compound & space group & case & method & remark & surface energy [J/m²] \\
\hline
PdNi₂ & P3̄m1 & (112̄0)-oriented surface, slab thickness = 5.2 Å & PET-OMat-S (machine-learned potential) & - & 1.9 \\
SnSiO₄ & P4̄2₁m & (100)-oriented surface, slab thickness = 4.4 Å & rigid-ion Morse (force field) & - & 1.3 \\
Pb₆S₅Se & P2/m & (110)-oriented surface, slab thickness = 7.4 Å & PBE & - & 0.3 \\
TiTa₂Si₆ & C222 & (001)-oriented surface, slab thickness = 19.7 Å & PBEsol & - & 2.6 \\
Ta3Nb2 & C2/m & (001) surface, 15.4 Å film & MACE-MPA-0 (machine-learned potential) & - & 2.3 \\
LiCuClBr & P3m1 & (112̄0)-oriented surface, slab thickness = 3.9 Å & PET-OMAD-S (machine-learned potential) & - & 0.1 \\
VNbSe4 & Cmmm & (100) surface, 4.3 Å film & PBEsol & - & 0.7 \\
SnGeO₄ & P4̄2₁m & (100)-oriented surface, slab thickness = 4.6 Å & rigid-ion Morse (force field) & - & 2.0 \\
KF & Fm3̄m & (110)-oriented surface, slab thickness = 9.4 Å & r²SCAN & doubtful: it includes the strain energy of another functional's geometry & 0.5 \\
Mg₂ZnO₃ & P3̄m1 & (101̄0)-oriented surface, slab thickness = 7.8 Å & PET-OMAD-S+D3(BJ) (machine-learned potential) & - & 3.2 \\
β-Sn₃N₄ & P6₃/m & (0001)-oriented surface, slab thickness = 5.2 Å & PBE & doubtful: it includes the strain energy of another functional's geometry & 1.5 \\
RuNiGaAl & P4mm & (110)-oriented surface, slab thickness = 6.3 Å & PET-OMat-S (machine-learned potential) & - & 1.6 \\